Calculated properties

orthorhombic CrWVTa₃ in Imm2 by DFT-HSE06 -> N(E) within ~0.4 eV of EF 0.791 states/eV per atom, excess enthalpy over a mechanical mixture of P4/mmm Ta₄WCr and P4/mmm V₄WCr 40.80 meV per atom
Ti2S3Te in Pmn21 by r2SCAN+rVV10 -> N(E) within ~0.4 eV of EF 0.352 states/eV per atom, Voigt–Reuss–Hill shear modulus 16.08 GPa, Young's modulus (Voigt–Reuss–Hill average) 41.20 GPa, Hill-averaged Poisson ratio 0.281
orthorhombic RhMnSrAs₂ in F222 by DFT-HSE06 (remark: doubtful: it relaxed to a cell whose proportions differ from the given one's by over 8%) -> N(E) within ~0.4 eV of EF 0.287 states/eV per atom, largest local spin magnetic moment μ_spin 4.111 Bohr magnetons
Ti2V2Mn in I4/mmm by DFT-r2SCAN -> N(E) within ~0.4 eV of EF 1.161 states/eV per atom